[r2SCAN-D4//ωB97X-D3(BJ)] protolytic ligand substitution of PtCl2(CO)2(g) with HN(CH3)2(g) that produces Pt(N(CH3)2)Cl(CO)2(g) and releases HCl(g) (remark: the same calculation in ωB97M-V missed its lab check on transition metals' reaction enthalpies): ΔrH(298 K) = 79.2 kJ/mol
[rev-vdW-DF2//r2SCAN+rVV10] clean (0001) surface of ruthenium, reaction BuSH → C4H9S* + H* (by C-H scission; BuSH = butanethiol), in-plane cell area 1.01 nm² (remark: not checked against measurements): reaction energy from the separated reactants to the adsorbed products, with the surface annealed = -2.13 eV